Simulation summary

Ti3Ir2ZnO (space group #227), element: Zn by r2SCAN, harmonic -> lowest optical phonon at Γ (negative if imaginary) by r2SCAN 81 cm⁻¹, highest phonon at Γ without the LO shift by r2SCAN 408 cm⁻¹, lowest phonon among the waves that double the cell (negative if imaginary) by r2SCAN 61 cm⁻¹, most imaginary phonon (negative, or 0 if there is none) by r2SCAN 0 cm⁻¹, top of the phonon spectrum by r2SCAN 408 cm⁻¹, mean phonon frequency by r2SCAN 215 cm⁻¹
NbOF (space group P63mc) by r2SCAN+rVV10 -> magnetic moment 0.00 μB per atom
CaSn4Se5 (space group I4/m) by DFT-HSE06 -> theoretical band gap 0.57 eV
Ca7YPd8 (space group #25) by phonons alone in r2SCAN, at 300 K -> mean free path of electrons at 300 K in r2SCAN, with any correction for spin-orbit coupling 35.2 nm, phonon-limited resistivity at 300 K in r2SCAN, with any correction for spin-orbit coupling 9.23 μΩ cm
α-SnSe (space group #62), temperature: 600, bands: hse06, carriers: electrons, doping: 19 by AMSET without the carriers' screening of phonons (r2SCAN's bands fitted to HSE06's, with spin-orbit coupling) -> mobility of electrons at 600 K by AMSET 182 cm²/(V s), mobility of electrons at 600 K by AMSET along the second-best axis 181 cm²/(V s), share of polar phonons in the pure crystal's scattering of electrons at 600 K 97 %, rate at which polar phonons scatter electrons in the pure crystal at 600 K 55.9 per ps, mobility with 10¹⁹ electrons per cm³ at 600 K by AMSET 159 cm²/(V s), conductivity with 10¹⁹ electrons per cm³ at 600 K by AMSET 255 S/cm
TlGeTe2 (space group #14), (010) surface by DFT-r2SCAN -> surface energy 0.13 J/m²
In2P12N21 (space group #12) by DFT-r2SCAN -> volume 12.6 Å³ per atom
CuHgZnAlTe4 (space group I-4) by HSE06 with spin-orbit coupling -> theoretical band gap 1.26 eV
Mg2ZnSb2 (space group P3m1) by DFT-HSE06 -> theoretical least direct gap 1.29 eV
Li2ScZr4Se8 (space group #12) by DFT-r2SCAN -> bulk modulus 68 GPa
CsRb2VTe4 (space group #19) by r2SCAN+rVV10 -> volume 41.4 Å³ per atom
Hf2Zr3N4 (space group P-3m1) by DFT-r2SCAN -> volume 13.2 Å³ per atom
CdZnSiAs2S (space group #36) by HSEsol -> formation energy -0.41 eV per atom
Zr4N5 (space group #87) by DFT-r2SCAN -> formation energy -1.79 eV per atom
Ba3LaZr2Ti2N8 (space group Pm) by r2SCAN+rVV10 -> formation energy -1.62 eV per atom
MgGaAl4 (space group #63) by optB86b-vdW -> formation energy 0.02 eV per atom
SiS2 (space group P42/nmc), wavelength: 248, thickness: 2000, diameter: 50, bias: 3, gap: HSE06, bands: semilocal, shift: 0.6 by HSE06, with a shift set by hand (remark: with an input set by hand) -> theoretical band gap in the photodiode 3.32 eV
FeSbSe (space group #14), (010) surface, spin-unpolarized by r2SCAN+rVV10 -> surface energy 1.24 J/m²
T′-La2PdO4 (space group #139) by DFT-r2SCAN -> contrast of the reflectance between polarisations at 633 nm 4 points, mean ε2 of the transitions between bands from 800 to 2500 nm 0.6, mean absorption of a small sphere in water from 700 to 1350 nm 4.2 μm² per μm³, mean absorption of a small sphere in water from 400 to 700 nm 3.4 μm² per μm³
Pb4HfTiO8 (space group P-4b2) by r2SCAN with independent particles and HSE06's gap, at 589 nm -> birefringence at 589 nm, if that lies below the direct gap 0.039, refractive index at 589 nm, if that lies below the direct gap 2.37
HfGaSb (space group #43), (110) surface by r2SCAN+rVV10 -> surface energy 1.39 J/m²
Na2CoF4 (space group #55), (101) surface by DFT-r2SCAN -> surface energy 0.55 J/m²
ZnScGaS4 (space group #82) by r2SCAN, quasi-harmonic to first order -> mean linear thermal expansion at 300 K by r2SCAN 5.3 10⁻⁶/K, mean linear thermal expansion from 300 to 1000 K by r2SCAN 6.1 10⁻⁶/K, mean Grüneisen parameter at 300 K by r2SCAN 0.42, thermal pressure coefficient at 300 K by r2SCAN 0.68 MPa/K
In2GaC (space group P21/c) by DFT-r2SCAN -> volume 21.6 Å³ per atom
CaSnTe2 (space group #6) by r2SCAN+rVV10 -> formation energy -1.09 eV per atom
Sm2Au9Al3 (space group #15) by DFT-r2SCAN -> density 13.53 g/cm³, energy above competing phases -36 meV/atom, states at Fermi level 0.40 per eV per atom
BaTeO3 (space group P41) by DFT-r2SCAN -> formation energy -2.06 eV per atom
FeNi2Pt (space group #131), (001) surface by DFT-r2SCAN -> surface energy 2.39 J/m²
Al4GeO8 (space group #4) by DFT-r2SCAN -> shear modulus 79 GPa, Young's modulus 205 GPa
Cs7NaPb8 (space group #205), temperature: 300 by Boltzmann equation in r2SCAN+rVV10 -> mean lattice thermal conductivity in r2SCAN with dispersion forces at 300 K 0.14 W/(m K), lattice thermal conductivity in its worst direction at 300 K by the Boltzmann equation in r2SCAN 0.14 W/(m K), ratio of the best direction's lattice thermal conductivity to the worst's at 300 K by the Boltzmann equation in r2SCAN 1.00, mean width of the phonons, as a share of their frequency, at 300 K by the Boltzmann equation in r2SCAN 5.88 %, share of the lattice thermal conductivity that is tunnelling between modes at 300 K by the Boltzmann equation in r2SCAN 45.40 %
MnIr2Al3 (space group #164), gap: HSE06 by r2SCAN, with independent particles -> thickness for an optical density of 3 at 193 nm 68 nm, film's refractive index n at 193 nm 2.10, film's extinction coefficient k at 193 nm 1.54
KCuTe (space group #194) by r2SCAN+rVV10 -> bulk modulus 35 GPa